Computed values

| Compound | Case | Method | Remark | ¹⁷O quadrupolar coupling constant C_Q [MHz] | Quadrupole asymmetry parameter η |
|---|---|---|---|---|---|
| amorphous InGaZnO4 of low density (4.75 g/cm³) | O atom (bonded to 1 In and 2 Ga; 3.01 Å from the defect) at an O vacancy (charge +2; the missing O was bonded to 1 In and 2 Zn; nearest metals In at 2.3 Å, Zn at 2.5 Å, Zn at 2.8 Å, Ga at 3.2 Å and Ga at 3.4 Å) | r²SCAN | such values missed their lab check; a learned potential made the glass | -5.23 | 0.58 |